First-principles data

According to r2SCAN meta-GGA, Ti₈PbGe₃ (titanium lead germanide) in Imm2 has an average distance between Pb and its 11 nearest neighbours of 2.894 Å.